Computed values

Formula  Symmetry  Theory  Inverse screening radius [Å⁻¹]
SrSnO₃  R3̄, rhombohedral  a fit to the RPA's screening (on r2SCAN's bands)  1.40